First-principles data

crystal; symmetry; system; method; remark; result
Sb2Sc2SeS3Te2; Cm; -; r2SCAN+D3(BJ); -; mean electron mass 0.81 m_e
Ba2CaAu intermetallic; P4/mmm; -; PBEsol; -; phonon-limited resistivity at 300 K 38.4 μΩ cm
TlGaPBi; Cc; -; r²SCAN; -; energy of formation -0.01 eV/atom
Ti2ZnSi (titanium zinc silicide); P4/mmm; -; SevenNet-0 (machine-learned potential); -; energy of formation -0.61 eV/atom
SrZn3Ag2; P6/mmm; -; MS2; -; density of states within about 0.2 eV of the Fermi level 0.468 states/eV per atom
LiLaS2 (lithium lanthanum sulfide); P-3m1; -; SevenNet-0 (machine-learned potential); -; lowest optical phonon at the zone centre (negative if imaginary) -139.0 cm⁻¹
HfSSe; Pmn21; -; rVV10; without LO-TO splitting; top optical phonon 299 cm-1
CdZn4Se4Te; Imm2; -; Stillinger-Weber (force field); -; volume 24.8 Å³/atom
NaBC; P63/mmc; -; r²SCAN; -; volume 9.5 Å³/atom
TiNi2Pb intermetallic; Fm-3m; keeping the TiNi2Sn lattice; r²SCAN; -; lowest optical phonon at the zone centre (negative if imaginary) 133.4 cm⁻¹
Li2AuH5 (lithium gold hydride); I4mm; -; TASK; -; calculated smallest direct gap 2.936 eV
ordered Sc0.75Al0.25N; I4/mmm; (001) plane strained biaxially by +1%, remaining dimensions unchanged; HSEsol; -; calculated band gap 1.33 eV
Cd2MgS3 (cadmium magnesium sulfide); P63mc; -; PET-MAD-S 1.6 (machine-learned potential); -; "mean lattice thermal conductivity at 300 K 9.526 W/(m K); lattice thermal conductivity across the c axis at 300 K 10.44 W/(m K); lattice thermal conductivity along the c axis at 300 K 7.694 W/(m K); mean lattice thermal conductivity at 300 K with a single isotope of each element 9.873 W/(m K)"
Ag3AuS2 (silver gold sulfide); R-3m; -; LAK; -; energy of formation -0.29 eV/atom
Cr3WSi8 (chromium tungsten silicide); C222; -; LAK; -; calculated band gap 0.00 eV
Sr2CdMoO6 (strontium cadmium molybdenum oxide); I4/m; -; PBEsol; -; mean electron mass 2.63 m_e